Formula	Space group	Functional	E_form [eV atom⁻¹]
Cu1 Ga1 Mn1 O4 Zn1	I4̄, no. 82	r2SCAN+U	-1.6
zinc scandium nitride (Zn₃ScN₃)	R3̄, no. 148	r2SCAN	-0.5
chromium germanide (CrGe₂)	I4/mcm, no. 140	r2SCAN	0.1
SrPb3Se4	Pm-3m	r2SCAN+rVV10	-1.1
scandium chromium arsenide (ScCr₂As₃)	R3m, no. 160	r2SCAN+rVV10	-0.8
As1 O5 V1	P1, no. 1	r2SCAN	-1.6
lithium mercury zinc iodide (Li₂HgZnI₄)	I4̄2m, no. 121	r2SCAN	-0.9
niobium gallium boride (NbGa₃B₂)	P3̄m1, no. 164	r2SCAN	-0.2
InZrSbO6	P6322	r2SCAN+rVV10	-2.3
CrZrO4	I41md	r2SCAN	-2.8
Ir-Au compound Ir₂Au₃	P2₁/c, no. 14	r2SCAN	0.0
yttrium chromium niobium oxide (YCrNbO₇)	P1̄, no. 2	r2SCAN+rVV10	-2.8
magnesium molybdenum oxide (MgMoO₃)	Cc, no. 9	r2SCAN+U	-2.4
copper molybdenum oxide (Cu₃MoO₆)	R3c, no. 161	r2SCAN	-1.2
Sr-Pb-Sn compound Sr₂PbSn	Amm2, no. 38	r2SCAN	-0.8
Ca2Mn2C3	C2/m	r2SCAN	-0.1